Computed values

Within PBE+D3, an O-for-N substitution (O_N) (site 4 of 6) in ZnAl6SnN8 [Pm, No. 6] (1/16 substitution) is found to have a net μ_spin per cell of 0.926 Bohr magnetons and a highest spin moment of any atom of 0.290 Bohr magnetons.
A neutral missing Ga atom (V_Ga) (site 2 of 2) in Ga2NbSbO8 [Cm, No. 8] (36-atom supercell) was studied in optB88-vdW, where its net μ_spin per cell equals 3 Bohr magnetons and its highest spin moment of any atom equals 0.928 Bohr magnetons.
Ce substituting for Y in YIn2AlO6 [R3] (25% Ce) was studied in DFT (r2SCAN), where its net μ_spin per cell equals 0.926 Bohr magnetons and its highest spin moment of any atom equals 0.833 Bohr magnetons.
A N-for-O substitution (N_O) (site 1 of 3) in Si2CO6 [C2, No. 5] (4.17% N-doped) was studied in WC, where its net μ_spin per cell equals 1 Bohr magnetons and its highest spin moment of any atom equals 0.291 Bohr magnetons.
Within DFT (PBE), a neutral missing Ga atom (V_Ga) (site 3 of 3) in ordered Ga0.75Al0.25P0.75As0.25 [R3m, No. 160] (32-atom supercell) (remark: doubtful) is found to have a net μ_spin per cell of 0.988 Bohr magnetons.
Within r²SCAN+rVV10, a neutral missing Y atom (V_Y) in InYAl2N4 [P-42m, No. 111] (32-atom supercell) is found to have a net μ_spin per cell of 3 Bohr magnetons and a highest spin moment of any atom of 0.483 Bohr magnetons.
A neutral Zn antisite on the In site (Zn_In) in ScZnInO4 [R3m, No. 160] (28-atom supercell) was studied in DFT-LDA (remark: doubtful: the moment doesn't fit the electron count, so bands are partly filled on this k-mesh), where its net μ_spin per cell equals 0.856 Bohr magnetons and its highest spin moment of any atom equals 0.097 Bohr magnetons.
Within DFT (PBE), a neutral O vacancy (next to 2 Ta) in K2TaNbO6 [P4mm] (30-atom cell) (remark: doubtful: the moment doesn't fit the electron count, so bands are partly filled on this k-mesh) is found to have a net μ_spin per cell of 0.756 Bohr magnetons and a highest spin moment of any atom of 0.076 Bohr magnetons.
Within DFT (PBE), a neutral missing F atom (V_F) in GaF3 [R-3c, No. 167] (32-atom supercell) is found to have a net μ_spin per cell of 0.921 Bohr magnetons and a highest spin moment of any atom of 0.154 Bohr magnetons.
Within DFT (PBEsol), a neutral Cd vacancy (site 1 of 5) in Cd5HgS6 [Cm] (24-atom cell) (remark: doubtful) is found to have a net μ_spin per cell of 0.281 Bohr magnetons and a highest spin moment of any atom of 0.044 Bohr magnetons.
Within MS2, Mn substituting for B in GaBNP [Pmn21] (1 in 8) is found to have a net μ_spin per cell of 2 Bohr magnetons and a highest spin moment of any atom of 1.793 Bohr magnetons.
Within DFT (r2SCAN), P substituting for Si (next to 4 Si) in GeSi2 [P3m1] (1 in 16) (remark: doubtful: the moment doesn't fit the electron count, so bands are partly filled on this k-mesh) is found to have a net μ_spin per cell of 0.558 Bohr magnetons and a highest spin moment of any atom of 0.036 Bohr magnetons.
Within DFT (PBEsol), La substituting for Sr in BaSr3F8 [Pm-3m] (1 in 6) is found to have a net μ_spin per cell of 0.924 Bohr magnetons and a highest spin moment of any atom of 0.198 Bohr magnetons.
A neutral Si vacancy (site 3 of 4) in SnSi4C5 [P3m1] (30-atom cell) was studied in PBEsol+D3 (remark: doubtful: the moment doesn't fit the electron count, so bands are partly filled on this k-mesh), where its net μ_spin per cell equals 1.508 Bohr magnetons and its highest spin moment of any atom equals 0.614 Bohr magnetons.
A Zn-for-Li substitution (Zn_Li) in KLiSe [P4/nmm, No. 129] (1/16 substitution) was studied in DFT-LDA (remark: doubtful), where its net μ_spin per cell equals 0.000 Bohr magnetons and its highest spin moment of any atom equals 0.000 Bohr magnetons.
Within DFT (PBE), Ir substituting for Ru in marcasite-type RuAs2 [Pnnm] (1 in 8) (remark: doubtful) is found to have a net μ_spin per cell of 0.350 Bohr magnetons and a highest spin moment of any atom of 0.067 Bohr magnetons.
Within TPSS, a neutral Li-on-Co antisite in LiSr2CoN2 [P42/mnm] (24-atom cell) is found to have a net μ_spin per cell of 6 Bohr magnetons and a highest spin moment of any atom of 1.551 Bohr magnetons.
Within DFT-LDA, neutral S on the Re site in tetragonal ReSTe [I-4m2] (24-atom supercell) (remark: doubtful) is found to have a net μ_spin per cell of 0.443 Bohr magnetons and a highest spin moment of any atom of 0.076 Bohr magnetons.
Within DFT (PBEsol), Cl substituting for O (site 2 of 2) in SrCaTi2O6 [I-42m] (8.33% Cl) (remark: doubtful: the moment doesn't fit the electron count, so bands are partly filled on this k-mesh) is found to have a net μ_spin per cell of 0.664 Bohr magnetons and a highest spin moment of any atom of 0.169 Bohr magnetons.
Within DFT (PBEsol), an In-for-Zn substitution (In_Zn) in ZnSiN2 [P3m1, No. 156] (1/9 substitution) (remark: doubtful) is found to have a net μ_spin per cell of 0.000 Bohr magnetons and a highest spin moment of any atom of 0.000 Bohr magnetons.
Within PBE+D3(BJ), a Cd-for-Ga substitution (Cd_Ga) (site 1 of 2) in epsilon-GaSe (1/16 substitution) (remark: doubtful: the moment doesn't fit the electron count, so bands are partly filled on this k-mesh) is found to have a net μ_spin per cell of 0.549 Bohr magnetons and a highest spin moment of any atom of 0.039 Bohr magnetons.
A Te-for-I substitution (Te_I) (4-fold site) in CsI3 [Pnma, No. 62] (1/24 substitution) was studied in DFT (PBEsol), where its net μ_spin per cell equals 1 Bohr magnetons and its highest spin moment of any atom equals 0.195 Bohr magnetons.
A neutral Sc vacancy (site 1 of 2) in Sc3In2N5 [R-3m] (30-atom cell) was studied in DFT (PBEsol) (remark: doubtful: the moment doesn't fit the electron count, so bands are partly filled on this k-mesh), where its net μ_spin per cell equals 1.258 Bohr magnetons and its highest spin moment of any atom equals 0.243 Bohr magnetons.
Within PW91, a neutral missing Cd atom (V_Cd) in spinel CdIn2O4 [Fd-3m, No. 227] (28-atom supercell) is found to have a net μ_spin per cell of 2 Bohr magnetons and a highest spin moment of any atom of 0.470 Bohr magnetons.